According to r²SCAN, KNa2PO3S [Cm] has an electric field gradient (EFG) V_zz at potassium nuclei of 1.15 ×10²¹ V/m², a (V_xx − V_yy)/V_zz at the K site of 0.38, a magnitude of the K quadrupole coupling constant of 1.68 MHz, a maximum potassium nuclear quadrupole resonance (NQR) frequency of 0.858 MHz, an electric field gradient (EFG) V_zz at sodium nuclei of -0.97 ×10²¹ V/m² and a (V_xx − V_yy)/V_zz at the Na site of 0.44.
At the r²SCAN level, La5NiGa2 [Pbam] shows a N_5d(E_F) of La in states/(eV·La atom) of 0.92, a N_4f(E_F) of La in states/(eV·La atom) of 0.10, a N_3d(E_F) of Ni in states/(eV·Ni atom) of 0.29, a N_4s(E_F) of Ga in states/(eV·Ga atom) of 0.024 and a N_4p(E_F) of Ga in states/(eV·Ga atom) of 0.68.
According to r²SCAN, YMgRh2 [Fm-3m] has a mean net atomic charge of Y from Bader analysis of 1.60 e, a mean net atomic charge of Mg from Bader analysis of 1.56 e and a mean net atomic charge of Rh from Bader analysis of -1.58 e.
According to r²SCAN+rVV10, PtBrCl3 [Cc] has a mean atoms-in-molecules (AIM) basin volume for Pt of 14.8 Å^3, a mean atoms-in-molecules (AIM) basin volume for Br of 32.0 Å^3 and a mean atoms-in-molecules (AIM) basin volume for Cl of 25.5 Å^3.